Computed values

amorphous In-Zn-O with In:Zn = 2:1, Zn atom (bonded to 4 O; 3.50 Å from the defect) at an O vacancy (charge 0; the missing O was bonded to 3 In; nearest metals In at 1.9 Å, In at 2.0 Å, In at 2.5 Å, Zn at 3.0 Å and Zn at 3.1 Å)
functional: DFT-r2SCAN
remark: not checked against measurements; a learned potential made the glass; with the core hole its sign may differ
initial-state ΔBE(Zn 1s) vs. the Zn mean in the defect-free film: 0.49 eV
Zn 1s BE shift (initial state only, same atom, defective minus pristine): 0.14 eV

H2_ad on the CoAl(110) facet terminated by both Al and Co and already bearing CH3 at a surface density of 7.7 nm⁻², cell cross-section 0.91 nm^2
functional: RPBE//rev-vdW-DF2
remark: the same calculation in rev-vdW-DF2 missed its lab check on clean surfaces; it may split as it lands; an adsorbed state may be short-lived
ΔE_ads relative to the clean surface (positive = weaker adsorption): 0.01 eV